DFT results

the Mo vacancy on bcc Mo(211), in a larger cell of 165 sites, ideal cut; RPBE (remark: the same calculation in r2SCAN missed its lab check on pure metals' adatoms); E_m (∥ [-111]): 0.99 eV; migration barrier across [-111]: 1.77 eV
NNb2 (space group No. 162), Ag diffusing by the vacancy mechanism, replacing niobium, with a niobium-site vacancy as its partner; optB86b-vdW on r2SCAN geometries (remark: not checked against measurements; activation energies built on it missed their lab check); activation energy for migration within the (001) plane: 3.30 eV; upper limit on the migration energy for diffusion in all three dimensions: 3.58 eV; highest saddle-point energy for solute jumps, relative to the most stable solute–vacancy pair: 0.86 eV
Zr (space group No. 194), Cu diffusing by the vacancy mechanism, replacing zirconium, with a zirconium-site vacancy as its partner; PBEsol on r2SCAN geometries (remark: not checked against measurements); activation energy for migration within the (001) plane: 0.86 eV; upper limit on the migration energy for diffusion in all three dimensions: 0.92 eV; highest saddle-point energy for solute jumps, relative to the most stable solute–vacancy pair: 0.86 eV; E_b(solute–vacancy), with E_b > 0 for attraction: 0.06 eV
alpha-CaF2, migration of the Cl_F–V_F pair, path: the lowest for long-range travel, charge +1; HSE06 (remark: not checked against measurements); diffusion barrier: 0.44 eV; migration volume (positive if pressure raises the barrier): 4.1 Å³; minimum ∂E_m/∂ε_biax over orientations, (001) plane, tensile strain positive: -49 meV/%; rate of change of the diffusion barrier with equibiaxial tensile strain in the (001) plane, highest value over orientations: -3 meV/%; lower limit over orientations of the slope of hopping barrier versus tensile strain, uniaxial loading along [110]: -54 meV/%; max. dE_m/dε over orientations (uniaxial stress ∥ [110], tensile ε > 0): 29 meV/%
alpha-Al, H interstitial migration, path: the lowest for long-range travel; RPBE; diffusion barrier: 0.18 eV
diffusion of the Si self-interstitial in bulk B20 CoSi; RPBE+D4 (remark: the same calculation in r2SCAN missed its lab check; the defect's lowest form includes an antisite, and might come apart); migration barrier E_m: 0.70 eV
diffusion of the Ni vacancy along the coincidence interface of NiAl(110) with Ta-terminated WC-type TaN(0001), lattices matched 13:20 by surface cells, in-plane rotation 16.1°, TaN lattice strained to fit by 1.5% and -0.6%; PBEsol (remark: the same calculation in r2SCAN missed its lab check; an idealized interface; may depend on the cell's width); activation energy for migration along [001]: 2.37 eV; activation energy for migration along [1-10]: 2.37 eV; lowest-direction migration energy relative to bulk: -0.27 eV; migration barrier in the easiest direction minus the bulk's, plus the segregation energy: -0.71 eV
Nb (space group Im-3m), Cu migration by the interstitial mechanism; PBEsol on r2SCAN geometries (remark: not checked against measurements; activation energies built on it missed their lab check); migration barrier in all three dimensions: 0.04 eV
Pt2Si (space group I4/mmm), Pt-Si divacancy; PBEsol (remark: the same calculation in r2SCAN missed its lab check on diffusion in compounds); migration barrier perpendicular to the c axis: 0.92 eV; sum of defect formation energy and basal-plane migration barrier, stoichiometric crystal at 300 °C: 3.52 eV; migration energy in the basal plane, referenced to the lowest-energy metastable state on the migration path: 0.69 eV
monoclinic HfO2 (space group P21/c), Mo migration by the interstitial mechanism, path: the lowest for long-range travel along one line, charge +2; r²SCAN (remark: not checked against measurements); diffusion barrier: 2.89 eV
CaF2-type CoSi2, migration of the Ti_Co–V_Co pair, path: the lowest for long-range travel; PBEsol (remark: not checked against measurements); diffusion barrier: 2.85 eV; migration volume (positive if pressure raises the barrier): 6.2 Å³; minimum ∂E_m/∂ε_biax over orientations, (001) plane, tensile strain positive: -188 meV/%; rate of change of the diffusion barrier with equibiaxial tensile strain in the (001) plane, highest value over orientations: 70 meV/%; lower limit over orientations of the slope of hopping barrier versus tensile strain, uniaxial loading along [100]: -98 meV/%; max. dE_m/dε over orientations (uniaxial stress ∥ [100], tensile ε > 0): 62 meV/%
diffusion of the interstitial O along the (211) twin boundary in C11b WSi2; r²SCAN (remark: not checked against measurements); activation energy for migration along [1-20]: 1.26 eV; activation energy for migration along [21-5]: 1.26 eV; lowest-direction migration energy relative to bulk: 0.31 eV; migration barrier in the easiest direction minus the bulk's, plus the segregation energy: -2.05 eV
Ti5Si3 (space group P63/mcm), Zn migration by the interstitial mechanism; r²SCAN (remark: not checked against measurements); E_m along [001]: 0.99 eV; upper limit on the migration energy for diffusion in all three dimensions: 3.85 eV; formation energy of the highest transition state for Zn migration, referenced to bulk Zn: 2.29 eV
diffusion of the Si self-interstitial along the (110) twin boundary in MnP-type NiSi; RPBE (remark: not checked against measurements; the defect's lowest form includes an antisite, and might come apart; a path might leave an antisite behind; may depend on the cell's width); activation energy for migration along [1-10]: 0.96 eV; lowest-direction migration energy relative to bulk: -0.09 eV; migration barrier in the easiest direction minus the bulk's, plus the segregation energy: -0.61 eV
zinc-blende InP (space group No. 216), migration of the Ga_In–V_In pair, path: the lowest for long-range travel, charge -3; PBEsol; diffusion barrier: 2.03 eV
beta-Ga2O3 (space group No. 12), Sn interstitial migration, path: the lowest for long-range travel along one line, charge +2; r²SCAN (remark: not checked against measurements); diffusion barrier: 1.17 eV